Simulation summary

According to HSE03, TaTiZn₄ [Pmmm, No. 47] has a calculated VBM–CBM gap of 0.00 eV.